Calculated properties

Calculations on the Si-H pair (Si_B–Hᵢ) in zinc blende BAs (q = 0) with r²SCAN (remark: such values missed their lab check, which had only other elements; one k-point can split like atoms by about 0.3 eV) yield an initial-state EB(defective) − EB(pristine) for B 1s, averaged over 3 atoms 2.6 Å from the defect center of 0.05 eV and an initial-state EB(defective) − EB(pristine) for B 1s, averaged over 4 atoms 3.6 Å from the defect center of 0.04 eV.
With RPBE//rev-vdW-DF2, we obtain for the reaction RuO(cymene)* → Ru(cymene)* + O* on Ru(10-15) precovered with 8.9 O per nm² (1.69 nm² cell, cymene: p-cymene) (remark: the layer has a lower arrangement that the search missed; the search may have missed a lower arrangement of the layer; the clean surface was searched harder than the layer; it binds differently on the clean surface; the clean surface's cell may differ in width; the top lies below the separated reactants or products) a ΔETS relative to the clean surface (gas-phase reference for both) of 0.92 eV.
With r2SCAN+rVV10, we obtain for the reaction B(C2H5)3(g) → B(C2H5)2* + C2H5* (dissociative adsorption; B(C2H5)2 goes to the Al adatom and C2H5 to the Al rest atom) at an adatom and the nearest rest atom (bare Al and bare Al) on clean AlN(0001)-(2×2) surface with Al adatoms (slab area 1.00 nm² per cell) (remark: this method missed its lab check on barriers) an E_act (adsorbed reactants → TS) of 0.72 eV, a transition state energy ETS referenced to the non-interacting reactants of -0.68 eV, a reverse barrier height of 0.45 eV and an overall reaction barrier, taken as the largest uphill energy difference from any earlier to any later state of 0.72 eV.
Calculations on O-site Se in baddeleyite (ZrO₂) (O site in a shell of 3 Zr, mean radius 2.09 Å, charge states 0 and -1 with net moments of 0 μB and 1 μB respectively) with HSE (remark: the host also self-traps holes; such energies were too low in their lab check) yield an Eem^vert (h⁺ capture, initial q = -1) of 4.22 eV.
Calculations on solid Mn(C11H25NPTe)2 (C11H25NPTe has SMILES CC(C)[N-]P(=[Te])(C(C)(C)C)C(C)(C)C) (P21/c molecular crystal with 4 formula units in the primitive unit cell) with rev-vdW-DF2 (remark: the crystal's bond lengths may be wrong, to judge by measurements) yield a density of 1.559 g/cm³ and a lattice repeat distance along the unique axis of 12.757 Å.
Calculations on PtSSe (Se-Pt-S from the top) on ZrS₂ halfway between AbC AcB and AbC BaC stacking (atomic planes listed from the bottom, A/B/C for anions, layers strained to share one in-plane unit cell) with HSE06-D3(BJ) on r2SCAN+rVV10 geometries (remark: not checked against measurements; sensitive to the layer spacing, which this method didn't relax) yield a ΔE vs. AbC AcB stacking of 28.76 meV per unit cell.
Calculations on Ti-site vanadium in anatase (TiO₂) (net spin moment: 1 μB for charge +2, 0 μB for charge +1) with r²SCAN (remark: the same atoms are lower as another defect; one charge would lose its carrier to a band; the host also self-traps holes; from an extrapolated curve; such barriers missed their lab check, and real ones can be far lower) yield a classical hole capture barrier at charge +1 from the configuration coordinate diagram of 0.21 eV and a hole capture barrier from Marcus theory (initial charge state +1) of 0.23 eV.
Calculations on Zn-site Mo in wurtzite ZnO (charge state +3, 1 unpaired electron, free-carrier scattering neglected, defect concentration 1×10²⁰ cm⁻³, directionally averaged) with r2SCAN + T-matrix and Boltzmann transport (remark: this method missed its lab check on dopants that give free carriers; leaves out scattering by the defect's spin or reorientation) yield a κL (300 K, defect mass perturbation only) of 44.9 W/m-K.
Calculations on a Zn atom (bonded to 4 O; 3.46 Å from the defect) at an O vacancy holding one H (charge +1; as H on metal; the missing O was bonded to 4 In; nearest metals In at 2.1 Å, In at 2.2 Å, In at 2.4 Å, In at 2.7 Å and Zn at 3.0 Å) in amorphous phase of In-Ga-Zn-O with 2:1:3 cation stoichiometry with r²SCAN (remark: not checked against measurements; a learned potential made the glass; without the cell's charged background, about 0.2 eV higher per unit of positive charge; with the core hole its sign may differ) yield an initial-state Zn 1s core-level binding energy shift relative to the Zn average in the defect-free film of 0.05 eV and an initial-state zinc 1s core-electron binding energy minus that of the same atom without the defect of 0.06 eV.
Calculations on a C atom (in C7H11HfO2; bonded to H, 2 C and Hf; one of 4 alike) of the adsorbed product of the step O-Hf(MeCp)2(OMe)* + H2O → O-Hf(MeCp)(OH)(OMe)* + MeCpH (earlier: Hf(MeCp)2Me(OMe) binds at O-H and loses Me as CH4) on silanol-terminated SiO₂ (α-cristobalite, (101) face) with 4.9 single ≡Si–OH sites per nm² (adsorption density 0.61 nm⁻²) with PBEsol ΔSCF on r2SCAN+rVV10 geometries (remark: not checked against measurements; the product may have lower forms) yield a core-level C 1s binding-energy shift (relative to C bonded to H, 2 C and Hf in gaseous Hf(MeCp)2Me(OMe), a mean over 4 such atoms) of 0.58 eV.
Calculations on Si-site Co in Si₂N₂O [#36] (charge -1, spin 2, about C1 symmetry, nucleus: Co with 1 O at 1.79 Å and 3 N at 1.88 Å, part of the defect and with the most spin) with PBEsol on HSE06 geometries (remark: not checked against measurements) yield a cobalt-59 electric quadrupole coupling constant eQV_zz/h of 144 MHz.
With r²SCAN, we obtain for an O atom (bonded to 2 In and 1 Zn; to 1 In and 2 Zn without the defect; 3.00 Å from the defect) at interstitial H (charge -1; as H on metal; nearest metals Zn at 1.6 Å, Zn at 1.7 Å, In at 2.9 Å, In at 3.3 Å and Zn at 3.6 Å) in amorphous InZnO_x (In/Zn = 2/1) (remark: such values missed their lab check; a learned potential made the glass; usually not the lowest form at this charge; includes a lasting rearrangement of the glass) a NQCC C_Q for ¹⁷O of 6.17 MHz and a quadrupole asymmetry parameter η of 0.54.